Computed values

Q: What does r²SCAN ΔSCF on r²SCAN+rVV10 geometries give for a surface Ta atom (bonded to H and 5 N; 0.6 Å below the adsorbate-free surface's top heavy atom; one of 3 alike) beside intact adsorbed trisilylamine on distorted, bare (100) slab of cubic TaN (adsorbed at a surface density of 0.65 × 10¹⁴ per cm²) (remark: its lab check passed, but had no case like this; the thin slab distorts; the surface is metastable, as it has a lower form; the slab is probably too thin, so it may be 0.4 eV off; its calibration, in a metal, may not carry over; at best metastable, as a reacted form is lower; a bond of the surface opens)?
A: The core-level Ta 4f7/2 binding energy (from the Fermi level, calibrated to one measured line) is 23.70 eV.